First-principles data

crystal; symmetry; theory; result
rhombohedral Ba2 Ga1 Mg3; R-3m; r2SCAN; states at the Fermi level 0.80 per eV per atom
trigonal Ca1 Ge1 O6 Se1; P-31c; r2SCAN; "bulk over shear modulus 1.86; longitudinal sound speed 6.94 km/s; transverse sound speed 3.88 km/s; mean sound speed 4.32 km/s; Debye temperature 569 K; minimum lattice thermal conductivity 1.6 W/(m K)"
cubic Cs3 O16 P3 Re4; P-43m; r2SCAN; "nearest neighbours (P–O) 1.55 Å; nearest neighbours (Re–O) 2.07 Å; nearest neighbours (Cs–O) 3.20 Å"
rhombohedral Ge1 Sb3 Se6; R3; r²SCAN+rVV10; resistivity times mean free path along worst axis 94.6 ×10⁻¹⁶ Ω m²
trigonal Al1 Ge1 O6 Pa1; P-31c; r²SCAN shifted to the HSE06 gap; "refractive index at long wavelengths 1.98; electronic permittivity 3.91; refractive index at 589 nm 2.01; birefringence at long wavelengths 0.022; birefringence at 589 nm 0.024; Abbe number 39"
FeSc2S4; Fd-3m; r2SCAN; "gap slope with pressure -27.1 meV/GPa; theoretical gap slope with log volume 2.15 eV; theoretical least direct gap slope with log volume 1.51 eV; log moment slope with log volume 0.08; hydrostatic bulk modulus 79.4 GPa"
monoclinic As1 Ba2 Sb2 Sn2; C2/m; r²SCAN+rVV10; volume 33.6 Å³ per atom
triclinic C30H18N6O4S12; P-1; r²SCAN+rVV10 shifted to the HSE06 gap; "theoretical onset above band gap 1.04 eV; onset of direct absorption at 10 per μm 2.19 eV; direct absorption at 589 nm 1.1 per μm; efficiency of an ideal solar cell 0.5 μm thick by direct absorption 11.7 %"